Computed values

crystal	system	functional	result
gaseous InMe2(OtBu)	name: (tert-butoxo)dimethylindium	ωB97M-V//ωB97X-D3(BJ)	contribution of indium 5p atomic orbitals to the molecular orbital holding the excess electron in the relaxed anion 42 %; contribution of indium 5s atomic orbitals to the molecular orbital holding the excess electron in the relaxed anion 23 %; contribution of carbon 2p atomic orbitals to the molecular orbital holding the excess electron in the relaxed anion 12 %; contribution of oxygen 2p atomic orbitals to the molecular orbital holding the excess electron in the relaxed anion 5 %; contribution of hydrogen 1s atomic orbitals to the molecular orbital holding the excess electron in the relaxed anion 4 %; proportion of the added electron's orbital lying outside the occupied shells of the free atoms at the optimized anion geometry 9 %
gaseous InH2Cl	name: chlorodihydridoindium	ωB97M-V//ωB97X-D3(BJ)	contribution of indium 5p atomic orbitals to the molecular orbital holding the excess electron in the relaxed anion 56 %; contribution of indium 5s atomic orbitals to the molecular orbital holding the excess electron in the relaxed anion 20 %; contribution of hydrogen 1s atomic orbitals to the molecular orbital holding the excess electron in the relaxed anion 12 %; contribution of chlorine 3p atomic orbitals to the molecular orbital holding the excess electron in the relaxed anion 6 %; proportion of the added electron's orbital lying outside the occupied shells of the free atoms at the optimized anion geometry 6 %; √⟨r²⟩ of the excess-electron orbital at the anion's equilibrium structure 2.1 Å
gaseous InMe2(NEt2)	name: (diethylamido)dimethylindium	ωB97M-V//ωB97X-D3(BJ)	contribution of indium 5p atomic orbitals to the molecular orbital holding the excess electron in the relaxed anion 45 %; contribution of indium 5s atomic orbitals to the molecular orbital holding the excess electron in the relaxed anion 20 %; contribution of carbon 2p atomic orbitals to the molecular orbital holding the excess electron in the relaxed anion 10 %; contribution of nitrogen 2p atomic orbitals to the molecular orbital holding the excess electron in the relaxed anion 8 %; contribution of hydrogen 1s atomic orbitals to the molecular orbital holding the excess electron in the relaxed anion 5 %; proportion of the added electron's orbital lying outside the occupied shells of the free atoms at the optimized anion geometry 9 %
gaseous InMe2(StBu)	name: (tert-butanethiolato)dimethylindium	ωB97M-V//ωB97X-D3(BJ)	contribution of indium 5p atomic orbitals to the molecular orbital holding the excess electron in the relaxed anion 42 %; contribution of indium 5s atomic orbitals to the molecular orbital holding the excess electron in the relaxed anion 23 %; contribution of carbon 2p atomic orbitals to the molecular orbital holding the excess electron in the relaxed anion 11 %; contribution of sulfur 3p atomic orbitals to the molecular orbital holding the excess electron in the relaxed anion 8 %; contribution of hydrogen 1s atomic orbitals to the molecular orbital holding the excess electron in the relaxed anion 4 %; proportion of the added electron's orbital lying outside the occupied shells of the free atoms at the optimized anion geometry 9 %
gaseous InMe(NH2)2	name: diamido(methyl)indium	ωB97M-V//ωB97X-D3(BJ)	contribution of indium 5p atomic orbitals to the molecular orbital holding the excess electron in the relaxed anion 35 %; contribution of indium 5s atomic orbitals to the molecular orbital holding the excess electron in the relaxed anion 24 %; contribution of nitrogen 2p atomic orbitals to the molecular orbital holding the excess electron in the relaxed anion 16 %; contribution of carbon 2p atomic orbitals to the molecular orbital holding the excess electron in the relaxed anion 6 %; proportion of the added electron's orbital lying outside the occupied shells of the free atoms at the optimized anion geometry 13 %; √⟨r²⟩ of the excess-electron orbital at the anion's equilibrium structure 2.4 Å
gaseous In(iPr)3	name: triisopropylindium	ωB97M-V//ωB97X-D3(BJ)	contribution of indium 5p atomic orbitals to the molecular orbital holding the excess electron in the relaxed anion 61 %; contribution of indium 5s atomic orbitals to the molecular orbital holding the excess electron in the relaxed anion 16 %; contribution of carbon 2p atomic orbitals to the molecular orbital holding the excess electron in the relaxed anion 11 %; contribution of hydrogen 1s atomic orbitals to the molecular orbital holding the excess electron in the relaxed anion 5 %; proportion of the added electron's orbital lying outside the occupied shells of the free atoms at the optimized anion geometry 5 %; √⟨r²⟩ of the excess-electron orbital at the anion's equilibrium structure 2.3 Å
gaseous InH2F	name: fluorodihydridoindium	ωB97M-V//ωB97X-D3(BJ)	contribution of indium 5p atomic orbitals to the molecular orbital holding the excess electron in the relaxed anion 58 %; contribution of indium 5s atomic orbitals to the molecular orbital holding the excess electron in the relaxed anion 20 %; contribution of hydrogen 1s atomic orbitals to the molecular orbital holding the excess electron in the relaxed anion 13 %; proportion of the added electron's orbital lying outside the occupied shells of the free atoms at the optimized anion geometry 5 %; √⟨r²⟩ of the excess-electron orbital at the anion's equilibrium structure 2.1 Å
gaseous In(vinyl)2	name: divinylindium	ωB97M-V//ωB97X-D3(BJ)	contribution of indium 5p atomic orbitals to the molecular orbital holding the excess electron in the relaxed anion 36 %; contribution of indium 5s atomic orbitals to the molecular orbital holding the excess electron in the relaxed anion 34 %; contribution of carbon 2p atomic orbitals to the molecular orbital holding the excess electron in the relaxed anion 15 %; contribution of hydrogen 1s atomic orbitals to the molecular orbital holding the excess electron in the relaxed anion 5 %; contribution of carbon 2s atomic orbitals to the molecular orbital holding the excess electron in the relaxed anion 5 %; proportion of the added electron's orbital lying outside the occupied shells of the free atoms at the optimized anion geometry 4 %